Simulation summary

crystal	system	method	remark	m_loc(Re), q = -1, PAW-sphere projection [μ_B]
luzonite Ga0.75Al0.25As	Re on the Al site, chemically ordered alloy	r²SCAN	the spin is unsure	0.45